LaPd3Ni2 [P6/mmm, No. 191] by vdW-DF-C09 -> calculated band gap 0.0 eV
A-type Tb2O3, (0001) slab, film thickness 5.8 Å by PBEsol+U (remark: doubtful: the run may have ended in a false, metastable or unconverged electronic or spin state) -> DOS near E_F (about ±0.2 eV) 1.996 states/eV per atom, spin polarization near E_F -100 %
Au5Zn2 [C2/c, No. 15] by GGA-PBEsol (remark: without LO-TO splitting) -> highest Γ-point phonon frequency 174 cm-1
LaOs2Ga2C [P4/mmm, No. 123] by r²SCAN -> a-axis lattice constant 4.141 Å, lattice parameter c 5.657 Å, theoretical density 11.48 g/cm3, average distance from each atom to its closest neighbor 2.347 Å, Ga–neighbour distance averaged over the 5 closest atoms 2.582 Å
La3NOS2 [C2/m, No. 12], (1 1 0) slab, film thickness 7.8 Å by N12 -> EA 1.6 eV
Ti3RuZn2 [P4/mmm, No. 123] by GGA-PBEsol -> calculated band gap 0.0 eV
Lu5Tl3 [P63/mcm], neutral O interstitial, 32-atom cell, Tl-rich by AM05 (remark: doubtful: it includes the strain energy of another functional's geometry) -> defect formation enthalpy ΔH_f -5.6 eV
NbGa [I4_1/amd, No. 141], (0 0 1) slab, film thickness 19.7 Å by DFT-LDA -> E_vac − E_F 4.1 eV
TiAu2Cu [P4/mmm, No. 123], Pd substituting for Au, on 1 of 16 sublattice sites by BEEF-vdW -> DOS near E_F (about ±0.4 eV) 0.658 states/eV per atom, spin polarization near E_F 10.51 %, total magnetic moment per cell 6.14 Bohr magnetons, maximum spin magnetic moment on a single atom 0.612 Bohr magnetons
ScBi3Sb2Te9 [P3m1, No. 156], neutral Sb on the Bi site (site 3 of 3), 45 atoms per supercell, pure elements as reference by r²SCAN+D3(BJ)+SOC (remark: doubtful: it includes the strain energy of another functional's geometry) -> defect formation enthalpy ΔH_f 0.2 eV
IrGaGe2 [Cmcm, No. 63], (1 1 0) slab, film thickness 3.6 Å by r²SCAN+SOC -> specific surface energy 0.9 J m⁻²
Rb2TiBr4I2 [C2/m], (110) surface, 12.4 Å film by DFT-LDA (remark: doubtful: it includes the strain energy of another functional's geometry) -> specific surface energy 0.1 J m⁻²
Y2PtAs2, thin film exposing the (11-20) face, ≈8-Å-thick layer with the outermost Pt substituted by Ni, indices in the ordered crystal's lattice basis by GGA-PBEsol -> EA 3.4 eV
NbMo3C4 [Fmm2, No. 42] by HISS -> calculated band gap 0.0 eV
ordered Sn0.75Si0.25O2 [Immm, No. 71] by HSE (remark: doubtful: it includes the strain energy of another functional's geometry) -> heat of formation -1.9 eV/atom
MoAl [Fd-3m, No. 227], (1 1 0) slab, film thickness 8.7 Å by r²SCAN -> DOS near E_F (about ±0.2 eV) 0.598 states/eV per atom